At the r2SCAN+rVV10 level, cubic TiPtCuAl (space group F-43m) shows a volume of 14.2 Å³ per atom.